Calculated properties

PBEsol predicts that Pd₆FeMn [P4/mmm] (constrained to the MnFeNi₆ lattice) has a computed band-gap energy of 0.0 eV. PW91 gives SeMoO₆ [P4/mmm] (under 2.5 GPa) a computed band-gap energy of 0.0 eV. PBE+D3(BJ) predicts that SnVTi₂Se₈ [P3̄m1] has an atomic volume of 22 Å^3/atom. MACE-MPA-0 (machine-learned potential) predicts that Heusler TiRu2Al [Fm-3m] has a lowest q = 0 optical phonon frequency ν_opt (minus sign if imaginary) of 199.7 cm⁻¹. PBE+D3(BJ) predicts that WTaS₂Se₂ [P3m1] ((0001)-plane biaxial strain: -1.2%) has a near-Fermi-level density of states (DOS, window half-width ≈ 0.2 eV) of 0.434 states/eV per atom, a ΔE vs. the undeformed cell of 4.568 meV atom⁻¹ and a half-trace of the in-plane stress tensor (compression negative) of -3.097 GPa. LDA predicts that Fe₂WB₃ [Cmcm] has a computed band-gap energy of 0.0 eV. LDA gives Ca₂Mg₄AsBi₃ [Cm] an enthalpy of formation of -0.7 eV/atom. RPBE+D3 gives Ba2ZnAsBi [Ima2] (remark: doubtful: it includes the strain energy of another functional's geometry) an enthalpy of formation of -0.8 eV/atom. LAK predicts that TiZrLi₄Si₂O₁₀ [P4mm] ((001)-plane biaxial strain: -1.2%) has a computed band-gap energy of 3.8 eV. MACE-MPA-0 (machine-learned potential) gives PtWS₂Se₂ [Imm2] (remark: without LO-TO splitting) a highest phonon wavenumber at q = 0 (without LO–TO splitting) of 353 cm⁻¹. PET-OMAD-S (machine-learned potential) predicts that Ga₄NP₃ [P4̄m2] has an atomic volume of 18 Å^3/atom. MS2 predicts that WSnO₅ [Cc] (under 2 GPa) has a m_e* of 1.32 mₑ. PBEsol predicts that Al₅GaAs₆ [Cm] (remark: doubtful) has a m_e* of 0.32 mₑ. r2SCAN gives TlYOSe [Pmm2] a computed band-gap energy of 0.8 eV. PBE gives a sheet of SnZnS2 (on the lattice of SnZnSe2) (remark: doubtful) a conduction band minimum below the vacuum level of 4.8 eV. TPSS predicts that Th2S3-type dititanium trioxide (remark: doubtful: the gap is so narrow that the bands may be crossed or inverted) has a computed band-gap energy of 0.1 eV. In experiments on Ti2O3 (corundum, R-3c), the band gap is 0.1 eV (approximate, low-temperature insulating phase).